{"compound": "Li3Ca2NpS6", "space_group": "C2/m, no. 12", "method": "r²SCAN", "Np-site μ_spin magnitude (incl. SOC) [μ_B]": 2.18}
{"compound": "ThU4O10", "space_group": "C2, no. 5", "method": "r²SCAN+U", "U-site μ_spin magnitude (incl. SOC) [μ_B]": 1.61, "net μ_spin (SOC) [μB per formula unit]": 7.60}
{"compound": "TiTaV2O6", "space_group": "P1, no. 1", "method": "r²SCAN+U", "Ti-site μ_spin magnitude (incl. SOC) [μ_B]": 0.67, "V-site μ_spin magnitude (incl. SOC) [μ_B]": 2.09}
{"compound": "K2ScPuS4", "space_group": "P2/m, no. 10", "method": "r²SCAN+rVV10", "Pu-site μ_spin magnitude (incl. SOC) [μ_B]": 4.51}
{"compound": "Ba3Yb2O5Te", "space_group": "P4/mmm, no. 123", "method": "r²SCAN", "Yb-site μ_spin magnitude (incl. SOC) [μ_B]": 0.84}
{"compound": "Tl2WF6", "space_group": "P21/c", "method": "r²SCAN+U", "W-site μ_spin magnitude (incl. SOC) [μ_B]": 0.91, "net μ_spin (SOC) [μB per formula unit]": 1.96}
{"compound": "kagome FeSn", "space_group": "P6/mmm, no. 191", "method": "r²SCAN", "Fe-site μ_spin magnitude (incl. SOC) [μ_B]": 2.59, "net μ_spin (SOC) [μB per formula unit]": 2.36}
{"compound": "Ce2BiSbSe2", "space_group": "P-4m2", "method": "r²SCAN+rVV10", "Ce-site μ_spin magnitude (incl. SOC) [μ_B]": 0.99}
{"compound": "Cu3B7O13I", "space_group": "F-43c", "method": "r²SCAN+U", "Cu-site μ_spin magnitude (incl. SOC) [μ_B]": 0.76}
{"compound": "Ba4PdTaO8", "space_group": "Cmmm, no. 65", "method": "r²SCAN", "Pd-site μ_spin magnitude (incl. SOC) [μ_B]": 0.58}
{"compound": "KPuO2", "space_group": "R-3m, no. 166", "method": "r²SCAN", "Pu-site μ_spin magnitude (incl. SOC) [μ_B]": 4.23, "net μ_spin (SOC) [μB per formula unit]": 4.85}
{"compound": "Tl2PdF8", "space_group": "C2/m, no. 12", "method": "r²SCAN", "Pd-site μ_spin magnitude (incl. SOC) [μ_B]": 1.33}
{"compound": "RaMn2P2", "space_group": "I4/mmm, no. 139", "method": "r²SCAN", "Mn-site μ_spin magnitude (incl. SOC) [μ_B]": 3.75}
{"compound": "Rb3La2PaS6", "space_group": "C2/m, no. 12", "method": "r²SCAN+rVV10", "Pa-site μ_spin magnitude (incl. SOC) [μ_B]": 0.98}
{"compound": "Mg2CrTaN4", "space_group": "P2/m, no. 10", "method": "r²SCAN", "Cr-site μ_spin magnitude (incl. SOC) [μ_B]": 2.35}
{"compound": "Ac3WO7", "space_group": "Cmcm, no. 63", "method": "r²SCAN+U", "W-site μ_spin magnitude (incl. SOC) [μ_B]": 0.44}
{"compound": "Tl5PaS4", "space_group": "C2/m, no. 12", "method": "r²SCAN+rVV10", "Pa-site μ_spin magnitude (incl. SOC) [μ_B]": 0.78}
{"compound": "TaNb(PO4)3", "space_group": "R3c, no. 161", "method": "r²SCAN", "Nb-site μ_spin magnitude (incl. SOC) [μ_B]": 0.47, "net μ_spin (SOC) [μB per formula unit]": 0.99}
{"compound": "Ac2Mn2O3Se2", "space_group": "I4/mmm, no. 139", "method": "r²SCAN", "Mn-site μ_spin magnitude (incl. SOC) [μ_B]": 3.98}
{"compound": "LiPb2OsO6", "space_group": "P2_1/c, no. 14", "method": "r²SCAN", "Os-site μ_spin magnitude (incl. SOC) [μ_B]": 0.45, "net μ_spin (SOC) [μB per formula unit]": 0.89}
{"compound": "Ba2AgPuS5", "space_group": "Cmc2_1, no. 36", "method": "r²SCAN+rVV10", "Pu-site μ_spin magnitude (incl. SOC) [μ_B]": 3.74, "net μ_spin (SOC) [μB per formula unit]": 3.36}
{"compound": "KInPuCl5", "space_group": "P-1", "method": "r²SCAN+rVV10", "Pu-site μ_spin magnitude (incl. SOC) [μ_B]": 4.53, "net μ_spin (SOC) [μB per formula unit]": 4.86}
{"compound": "TiTaRhIr", "space_group": "I-4m2, no. 119", "method": "r²SCAN", "Ti-site μ_spin magnitude (incl. SOC) [μ_B]": 0.28}
{"compound": "Ni6RhPt5", "space_group": "Immm, no. 71", "method": "r²SCAN", "Ni-site μ_spin magnitude (incl. SOC) [μ_B]": 0.93, "Rh-site μ_spin magnitude (incl. SOC) [μ_B]": 0.90, "Pt-site μ_spin magnitude (incl. SOC) [μ_B]": 0.37, "net μ_spin (SOC) [μB per formula unit]": 7.83}
{"compound": "LaNpO2S", "space_group": "P3m1, no. 156", "method": "r²SCAN", "Np-site μ_spin magnitude (incl. SOC) [μ_B]": 3.13, "net μ_spin (SOC) [μB per formula unit]": 3.87}
{"compound": "HfFeAs", "space_group": "Pnma", "method": "r²SCAN", "Fe-site μ_spin magnitude (incl. SOC) [μ_B]": 2.47}
{"compound": "Hf2CoPt9", "space_group": "P4/mmm, no. 123", "method": "r²SCAN", "Co-site μ_spin magnitude (incl. SOC) [μ_B]": 2.42}
{"compound": "K2NaNpCl6", "space_group": "P2_1/c, no. 14", "method": "r²SCAN+U", "Np-site μ_spin magnitude (incl. SOC) [μ_B]": 3.57, "net μ_spin (SOC) [μB per formula unit]": 3.88}
{"compound": "Na2Pb3PuS6", "space_group": "C2/m, no. 12", "method": "r²SCAN+rVV10", "Pu-site μ_spin magnitude (incl. SOC) [μ_B]": 3.85}
{"compound": "Rb2U3NpO12", "space_group": "C2/m, no. 12", "method": "r²SCAN+U", "Np-site μ_spin magnitude (incl. SOC) [μ_B]": 1.60, "net μ_spin (SOC) [μB per formula unit]": 0.98}
{"compound": "USnSe4", "space_group": "C2/m, no. 12", "method": "r²SCAN+rVV10", "U-site μ_spin magnitude (incl. SOC) [μ_B]": 1.60}
{"compound": "RbAcCoO4", "space_group": "P21/m", "method": "r²SCAN+U", "Co-site μ_spin magnitude (incl. SOC) [μ_B]": 2.93, "O-site μ_spin magnitude (incl. SOC) [μ_B]": 0.38}